We ran LDA on Al2InGaP2As2 (P3m1) (3 + 3 superlattice) and found that its direction-averaged hole mass m$_{h}$ (harmonic mean) is 0.267 m_0.

We ran PBEsol on SnCsClIBr (Pmmm) (superlattice period 2 + 2) and found that its direction-averaged hole mass m$_{h}$ (harmonic mean) is 0.359 m_0.

We ran r2SCAN on ordered Sn$_{0.5}$Ge$_{0.5}$Se$_{0.25}$S$_{0.25}$Te$_{0.5}$ (Pm, monoclinic) (1 + 1 superlattice) and found that its direction-averaged hole mass m$_{h}$ (harmonic mean) is 0.217 m_0.

We ran PBE+D3 on Li$_{2}$NaKCl$_{2}$I$_{2}$ (R3m) (superlattice period 1 + 1) and found that its direction-averaged hole mass m$_{h}$ (harmonic mean) is 0.822 m_0.

We ran r2SCAN on NbTaSc$_{2}$O$_{8}$ (Cmmm) (superlattice period 1 + 1) and found that its direction-averaged hole mass m$_{h}$ (harmonic mean) is 2.058 m_0.

We ran PBEsol on ordered Zn$_{0.5}$Hg$_{0.5}$S (Pmn2$_{1}$) and found that its direction-averaged hole mass m$_{h}$ (harmonic mean) is 0.187 m_0.

When cubic lanthanum aluminate is calculated with LDA (remark: doubtful), the direction-averaged hole mass m$_{h}$ (harmonic mean) is 0.899 m_0.

We ran WC on In$_{2}$AlScN$_{4}$ (P2/m) (superlattice period 1 + 1) and found that its direction-averaged hole mass m$_{h}$ (harmonic mean) is 0.460 m_0.

We ran PBEsol on ordered Al$_{0.5}$Ga$_{0.5}$N (P-4m2) (superlattice period 4 + 4) and found that its direction-averaged hole mass m$_{h}$ (harmonic mean) is 0.706 m_0.

When NbTaLi$_{2}$O$_{6}$ (R3) (superlattice period 2 + 2) is calculated with PBE, the direction-averaged hole mass m$_{h}$ (harmonic mean) is 3.022 m_0.

We ran PBEsol on H$_{2}$Cd$_{2}$O$_{2}$BrCl (P3m1) (superlattice period 3 + 3) and found that its direction-averaged hole mass m$_{h}$ (harmonic mean) is 0.875 m_0.